HSE06 predicts that HgPb3S4 (space group P-43m) (remark: doubtful: the cell and its end members may not have kept one structure) has an energy relative to the composition-weighted average of HgS and PbS in their F-43m forms of 30.61 meV/atom.